- Co$_{2}$BaSi (#194): DFT (LDA) calculated energy band gap 0.00 eV
- MgSrBaS$_{2}$I$_{2}$ (#63): DFT-HSE06 atomic volume 30.9 Å³/atom
- Al$_{8}$Ni$_{2}$Nb (#71), +4.5% (100) biaxial strain: MN15-L (remark: doubtful: the average over energy may be far from the value at the Fermi level itself, and can even change the other way) electronic density of states near the Fermi level (within about 0.4 eV) 0.298 states/eV per atom
- ErNiGa5 (P4/mmm), on the lattice of ScNiGa5: SevenNet-0 (machine-learned potential) VRH shear modulus G 28.63 GPa, VRH Young's modulus 77.65 GPa, single-crystal elastic constant C11 133.4 GPa, single-crystal elastic constant C12 62.92 GPa, single-crystal elastic constant C13 72.96 GPa, single-crystal elastic constant C33 125.6 GPa
- Pu4As3P (Pm-3m): CHGNet 0.3.0 (machine-learned potential) atomic volume 24.1 Å³/atom
- lithium cyanide (LiCN) (#62), +3.6% [001]/[010] shear strain: DFT-HSE06 mean nearest-neighbour (NN) spacing 1.463 Å, shortest Li–neighbor distance in the first coordination shell 2.052 Å, longest Li bond length in the first coordination shell 2.156 Å
- Ni8B3C (P422), +2.4% biaxial strain in the (110) plane, other dimensions held: DFT-HSE06 electronic density of states near the Fermi level (within about 0.4 eV) 0.367 states/eV per atom, strain energy per atom 16.49 meV per atom, direction-averaged in-plane stress σ$_{ip}$ (positive for tension) 12.18 GPa
- Ba$_{4}$O$_{3}$ (#166), 1 GPa: DFT-PBEsol electronic density of states near the Fermi level (within about 0.2 eV) 0.363 states/eV per atom
- Ta$_{2}$HgO$_{6}$ (#136), +3% (001) biaxial strain: DFT-HSE06 unit cell dimension a 5.042 Å, c lattice constant 9.313 Å, calculated density 9.238 g/cm^3, mean nearest-neighbour (NN) spacing 2.035 Å, shortest Ta–neighbor distance in the first coordination shell 1.993 Å, longest Ta bond length in the first coordination shell 2.008 Å
- MoAu5 (P-62m): HISS magnetic moment 0.24 μB per atom
- Ni$_{5}$Co$_{2}$Fe$_{5}$ (#12): PET-OMat-S (machine-learned potential) ΔE$_{f}$ -0.02 eV per atom
- Cs2MoF5 (P4/mmm): MS1 largest single-site spin moment (m$_{max}$) 2.538 μ_B